[PET-OMat-S+D3(BJ) (machine-learned potential)] 2H β-gallium selenide, (0001) biaxial strain, ε = -0.8%: lowest zone-center optical phonon frequency (negative if imaginary) = 18.04 cm^-1
[PBE+D4] Al2PAs (space group P-4m2): C33 = 118.8 GPa, C44 = 57.08 GPa, Poisson's ratio ν_H in the Hill approximation = 0.272, Vickers hardness H_V from an empirical formula = 6.601 GPa, polycrystalline P-wave velocity = 6.712 km s⁻¹, polycrystalline transverse sound velocity = 3.758 km s⁻¹